1. MnAlF7 [C2, No. 5]: r2SCAN+U energy of formation -3.06 eV per atom
2. Zn2Co3AlS8 [P-43m, No. 215]: r2SCAN meta-GGA bulk modulus 110 GPa
3. ZrVP [P-62m]: r2SCAN meta-GGA energy of formation -1.17 eV per atom
4. Li19Sc4RhGa8 [F-43m, No. 216]: r2SCAN meta-GGA bulk modulus 41 GPa
5. Sc2WMn6 [I41/amd, No. 141]: r2SCAN meta-GGA net moment 0.00 μB per atom
6. Cr6TeO12 [R-3]: r2SCAN meta-GGA net moment 0.84 μB per atom
7. chondrodite Mg5Si2O8F2(1 0 -2): r2SCAN meta-GGA ionization potential 5.64 eV
8. Ca2CuFeO3S(1 0 2) [P4/nmm, No. 129]: r2SCAN meta-GGA surface energy 0.82 J/m²
9. V2GeAs [P21/m, No. 11]: r2SCAN meta-GGA volume 16.0 Å³ per atom
10. LiMnAl2 [P4/mmm]: r2SCAN meta-GGA lead of parallel spins over the best other order -50 meV per magnetic atom
11. MAX-phase Cr2GaN, double counting: following, bands: pbesol, kelvin: 600: PBEsol+DMFT at 600 K, paramagnetic paramagnet's gap by DMFT 0.0 eV, mass enhancement by DMFT 2.02, electronic heat capacity coefficient γ by DMFT, per formula unit 21.9 mJ/(mol K²), paramagnet's largest lasting local moment along one axis by DMFT 0.90 μB, largest instantaneous local moment along one axis by DMFT 2.19 μB
12. Ca2NbMoO6 [P21/c, No. 14]: HSE06 hybrid DFT energy of formation -2.73 eV per atom